Computed values

Task: estimate the HSE06+D3 result for beta-LiAl.
Answer: volume 14.8 Å³ per atom

Q: What does GGA-PBEsol give for tetragonal TiBe₁₂?
A: The volume is 8.5 Å³ per atom.

Q: What does r2SCAN+D3 give for ScSI [Pmmn]?
A: The volume is 29.5 Å³ per atom.

Q: What does vdW-DF3-opt2 give for ScCu₂ [I4/mmm, #139]?
A: The volume is 14.9 Å³ per atom.